First-principles data

DFT (r2SCAN) gives an O atom (bonded to 3 Ga; 3.08 Å from the defect) at an O vacancy holding one H (charge +1; as H on metal; the missing O was bonded to 2 In and 1 Zn; nearest metals Zn at 1.8 Å, In at 2.1 Å, In at 2.1 Å, Ga at 3.3 Å and Zn at 3.5 Å) in amorphous InGaZnO4 (cooled at 3 K/ps) (remark: such values missed their lab check; a learned potential made the glass) a quadrupole coupling C_Q of ¹⁷O of 4.87 MHz and a field-gradient asymmetry η of 0.35.